First-principles data

In₁₆BeCd₇Br₃₂ (101̄) (C2/m) was studied in DFT (r2SCAN), where its ionisation energy equals 5.66 eV. Zn₂NI (011) (Pnma) was studied in r2SCAN+rVV10, where its electron affinity (semilocal DFT) equals 4.33 eV and its depth of the valence band maximum below the vacuum level in semilocal DFT equals 6.67 eV. Within DFT (r2SCAN), Hf₈C₄N₃ (C2/m) is found to have an elongation of the equilibrium crystal habit of 1.02, a flatness of the minimum-surface-energy crystal shape of 1, an area-weighted mean surface energy from the Wulff construction of 1.876 J/m2, an E_f of a 5 nm nanoparticle of -1.190 eV per atom and a sphericity Ψ of the equilibrium particle shape of 0.81. WYN₂ (P1̄) was studied in DFT (r2SCAN), where its rigidity modulus equals 153 GPa and its Young's modulus (Y) equals 382 GPa. Within DFT (r2SCAN), Pt7Au (Fm-3m) is found to have a rigidity modulus of 53 GPa and a Young's modulus (Y) of 150 GPa. Mercury-site copper in Hg₂AgBS₄ (Pmn2₁) was studied in the study of a defect (r2SCAN, against HSE06's band edges), where its E_form (mid-gap Fermi level, growth conditions favoring the defect) equals 0.27 eV and its ΔH_f of the defect at E_F = E_VBM + E_g/2 on its energetically preferred site, in its most favorable growth limit equals 0.27 eV. CuAg3In (Pnma) was studied in DFT (r2SCAN), where its E_form equals 0.04 eV per atom. The (110) surface of NaAu2Zn9 (I41/amd) was studied in DFT (r2SCAN), where its work function Φ equals 3.87 eV. Fluorine at an interstitial site in AlY₃N (Pm3̄m) was studied in DFT-PBEsol, where its single-atom fluorine binding energy in the host equals 3.81 eV, its effective volume of one added fluorine atom equals 5.2 Å3 and its change in total magnetization of the cell upon insertion of one F atom equals 0.00 Bohr magnetons. NbCuO₃ (C2/m) was studied in DFT (r2SCAN), where its E_form equals -2.15 eV per atom. Chevrel phase Mo₆CaS₈ (011̄2) was studied in DFT (r2SCAN), where its work function Φ equals 5.17 eV. The (311) surface of spinel CdIn2O4 (Fd-3m) was studied in DFT (r2SCAN) (remark: may be polar), where its surface energy equals 1.35 J/m2.